Simulation summary

TaVN [P3m1], on the lattice of TaNbN | r2SCAN meta-GGA | resistivity times mean free path, ρλ (in the basal plane): 11.10 10⁻¹⁶ Ω m² | resistivity times mean free path, ρλ (along c): 11.15 10⁻¹⁶ Ω m²
B2 CoAl [Pm-3m], +2.25% biaxial strain in the (111) plane, other dimensions held | r2SCAN meta-GGA | resistivity times mean free path, ρλ (in the basal plane): 19.99 10⁻¹⁶ Ω m² | resistivity times mean free path, ρλ (along c): 21.01 10⁻¹⁶ Ω m² | energy relative to the unstrained cell: 16.89 meV/atom | mean in-plane stress, positive in tension: 10.14 GPa